Simulation summary

aqueous-phase reaction between Si(NH2)3(SiH3) and H2O2 forming Si(NH2)3(OSiH3) and H2O, pure water as a continuum only, non-dissociated solutes at 1 mol/L; DLPNO-CCSD(T)/CBS//B3LYP-D4 plus ωB97M-V/SMD solvation (remark: checked against only a few measurements); reaction free energy at 25 °C -556.2 kJ mol⁻¹
aqueous-phase reaction between HF and SiH2(NH2)2 forming SiHF(NH2)2 and H2, pure water as a continuum only, non-dissociated solutes at 1 mol/L; PBE0-D3(BJ)/SMD//B3LYP-D4 (remark: checked against only a few measurements; the continuum hydrates HF too weakly); reaction free energy at 25 °C -122.5 kJ mol⁻¹
the aqueous reaction H3PO4 + Si(OH)3(OSiF(OH)2) → Si(OH)3(OP(O)(OH)2) + SiF(OH)3, undissociated molecules at 1 mol/L in pure water, no explicit solvent; ωB97M-V/SMD//B3LYP-D4 (remark: checked against only a few measurements); reaction free energy at 25 °C 9.3 kJ mol⁻¹; change in electronic energy on reaction 8.3 kJ mol⁻¹
the aqueous reaction HCl + Sn(OH)3(NHSnF3) → SnF3Cl + Sn(OH)3(NH2), undissociated molecules at 1 mol/L in pure water, no explicit solvent; ωB97M-V/SMD//B3LYP-D4 (remark: checked against only a few measurements); reaction free energy at 25 °C -46.9 kJ mol⁻¹; change in electronic energy on reaction -42.0 kJ mol⁻¹
aqueous-phase reaction between CH3C(O)OOH and SiH3(CH3) forming CH3COOH and SiH2(OH)(CH3), pure water as a continuum only, non-dissociated solutes at 1 mol/L; DLPNO-CCSD(T)/CBS//B3LYP-D4 plus ωB97M-V/SMD solvation (remark: checked against only a few measurements); reaction free energy at 25 °C -435.5 kJ mol⁻¹
the aqueous reaction H2O + Si(OH)3(CH2SiF3) → Si(OH)3(CH3) + SiF3(OH), undissociated molecules at 1 mol/L in pure water, no explicit solvent; r²SCAN-D4/SMD//B3LYP-D4 (remark: checked against only a few measurements); reaction free energy at 25 °C -87.8 kJ mol⁻¹
aqueous reaction H3PO4 + Al(OH)2(NHAlCl2(H2O))(H2O) → P(O)(OH)2(OAlCl2(H2O)) + Al(OH)2(NH2)(H2O), pure water as a continuum only, non-dissociated solutes at 1 mol/L; LC-ωPBE-D3(BJ)/SMD//B3LYP-D4 (remark: checked against only a few measurements); reaction free energy at 25 °C -56.6 kJ mol⁻¹
aqueous-phase reaction between HF and Si(NH2)3(OSi(OH)3) producing Si(OH)(NH2)3 and SiF(OH)3, pure water as a continuum only, non-dissociated solutes at 1 mol/L; LC-ωPBE-D3(BJ)/SMD//B3LYP-D4 (remark: checked against only a few measurements; the continuum hydrates HF too weakly); reaction free energy at 25 °C -23.5 kJ mol⁻¹
the aqueous reaction HF + In(OH)2(OInCl2(H2O))(H2O) → InFCl2(H2O) + In(OH)3(H2O), undissociated molecules at 1 mol/L in pure water, no explicit solvent; LC-ωPBE-D3(BJ)/SMD//B3LYP-D4 (remark: checked against only a few measurements; the continuum hydrates HF too weakly); reaction free energy at 25 °C 8.1 kJ mol⁻¹
the aqueous reaction Cl2 + Si2H6 → SiH3Cl + SiH3Cl, undissociated molecules at 1 mol/L in pure water, no explicit solvent; ωB97M-V/SMD//B3LYP-D4 (remark: checked against only a few measurements); reaction free energy at 25 °C -361.0 kJ mol⁻¹; change in electronic energy on reaction -363.8 kJ mol⁻¹
aqueous-phase reaction between HF and SiF3(Si(GeH3)2(SiH3)) producing SiF4 and SiH(GeH3)2(SiH3), pure water as a continuum only, non-dissociated solutes at 1 mol/L; LC-ωPBE-D3(BJ)/SMD//B3LYP-D4 (remark: checked against only a few measurements; the continuum hydrates HF too weakly); reaction free energy at 25 °C -99.4 kJ mol⁻¹
the aqueous reaction HF + SiF3(CH2OH) → CH3OH + SiF4, undissociated molecules at 1 mol/L in pure water, no explicit solvent; ωB97M-V/C-PCM//B3LYP-D4 (remark: checked against only a few measurements); reaction free energy at 25 °C -125.8 kJ mol⁻¹
the aqueous reaction HCl + Si(OH)3(OGeF3) → Si(OH)4 + GeF3Cl, undissociated molecules at 1 mol/L in pure water, no explicit solvent; ωB97M-V/SMD//B3LYP-D4 (remark: checked against only a few measurements); reaction free energy at 25 °C -20.1 kJ mol⁻¹; change in electronic energy on reaction -16.6 kJ mol⁻¹
aqueous reaction H3PO4 + [SiF3(OAl(OH)3)]⁻ → SiF3(OP(O)(OH)2) + [Al(OH)4]⁻, pure water as a continuum only, non-dissociated solutes at 1 mol/L; r²SCAN-D4/SMD//B3LYP-D4 (remark: checked against only a few measurements); reaction free energy at 25 °C 66.3 kJ mol⁻¹
aqueous reaction H2O + H16GeSi9 (SMILES [SiH2]1[SiH]2[SiH2][SiH]3[SiH2][SiH]1[SiH2][GeH]([SiH2]2)[SiH2]3) → H18GeOSi9 (SMILES O[SiH2][SiH]1[SiH2][SiH]2[SiH2][GeH2][SiH2][SiH]([SiH2]1)[SiH2]2), pure water as a continuum only, non-dissociated solutes at 1 mol/L; PBE0-D3(BJ)/SMD//B3LYP-D4 (remark: checked against only a few measurements); reaction free energy at 25 °C 1.1 kJ mol⁻¹
aqueous reaction step CH3C(O)OOH + Si(OH)3(Si(GeH3)3) → CH3COOH + Si(OH)3(OSi(GeH3)3), pure water as a continuum only, non-dissociated solutes at 1 mol/L; ωB97M-V/C-PCM//B3LYP-D4 (remark: checked against only a few measurements); reaction free energy at 25 °C -515.6 kJ mol⁻¹